First-principles data

K2BaIrO4 (space group I-4m2), (001) in-plane biaxial strain of +2%, no out-of-plane cell relaxation by M06-SX -> magnetic moment 0.00 μB/atom
TiZnSn (space group P63/mmc) by PBEsol -> magnetic moment 0.23 μB/atom
Co2CuAl3 (space group P3m1) by TPSS -> magnetic moment 0.55 μB/atom
Co2PdNi3 (space group P2/m) by r2SCAN -> magnetic moment 1.05 μB/atom
VMo3S7Se (space group P3m1), lattice fixed to that of VSn3S7Se by HSE06 -> magnetic moment 0.41 μB/atom
LaGdH2I4 (space group C2/m) by rVV10 -> magnetic moment 0.88 μB/atom
NiFe2Se4 (space group C2/m) by LDA -> magnetic moment 0.50 μB/atom
MnAl2Ge (space group Cmcm), collinear AFM, moments changing sign from one (100) plane to the next by LDA -> magnetic moment 0.00 μB/atom